Q: What does r²SCAN with HSE06 band edges give for a Pt interstitial in InAlP₂ (P4̄m2, no. 115) (remark: a lower state may be missing; a charge may not be stable)?
A: The max. stable charge state q is 2 e.

Q: What does hybrid DFT (HSE06) give for Hf replacing Mg in MgZn₇Se₈ (F4̄3m, no. 216) (ordered alloy) (remark: a further charge may be stable)?
A: The max. stable charge state q is 2 e and the lowest stable net charge is 0.00 e.

Q: What does hybrid DFT (HSE06) give for Ge on Se's site in orthorhombic Sb2Se3 (Pnma) (on the 4c site with 3 Sb neighbours at a mean 2.87 Å) (remark: a further charge may be stable)?
A: The max. stable charge state q is 4 e and the lowest stable net charge is -2 e.

Q: What does DD-RSH-CAM give for Ru on Sn's site in Zn2SnO4 (P4122) (remark: the carriers may be the host's own; a charge may not be stable)?
A: The max. stable charge state q is 2 e.

Q: What does DD-RSH-CAM give for In replacing Ti in rhombohedral barium titanium oxide (remark: a further charge may be stable; this method missed its lab check)?
A: The max. stable charge state q is 1 e and the lowest stable net charge is -1 e.

Q: What does DD-RSH-CAM give for Ni on Al's site in Al8SbAs7 (F-43m) (an ordered alloy, on the 16e site with 3 As + 1 Sb neighbours at a mean 2.49 Å) (remark: this method missed its lab check)?
A: The max. stable charge state q is 0.00 e and the lowest stable net charge is -1 e.

Task: estimate the DD-RSH-CAM result for Sn on As's site in InAl3As4 (P-43m) (an ordered alloy) (remark: this method missed its lab check).
Answer: max. stable charge state q 1 e and lowest stable net charge -1 e

Q: What does hybrid DFT (HSE06) give for Ru replacing Mg in magnesium aluminum oxide spinel (remark: the carriers may be the host's own; a charge may not be stable)?
A: The max. stable charge state q is 3 e.